First-principles data

According to r2SCAN, BeMg3Te4 [Cm] (-1.5% uniaxial strain along [010], other dimensions held) (remark: without LO-TO splitting) has a highest-frequency Γ mode without LO–TO splitting of 431 cm-1.
At the r2SCAN level, Ga3P2As [P63mc] (remark: without LO-TO splitting) shows a highest-frequency Γ mode without LO–TO splitting of 386 cm-1.